When iron incorporated on the lanthanum sublattice in hexagonal lanthanum sesquioxide (space group P-3m1) (total spin moment of 6 μB in the +1 charge state and 5 μB in the 0 charge state) is calculated with HISS (remark: the host also self-traps holes; from an extrapolated curve; such barriers missed their lab check, and real ones can be far lower), the classical hole capture barrier at charge 0 from the configuration coordinate diagram is 0.00 eV.